Within r2SCAN+rVV10, NH3 adsorbed on the clean ZrN(100) surface (molecular adsorption, coverage 0.73 nm⁻²) (remark: the program warned about an electronic state) is found to have a total Bader charge summed over the adsorbate atoms, net of nuclear charge of -0.01 e and a Φ(with adsorbate) − Φ(without adsorbate) of -0.22 eV.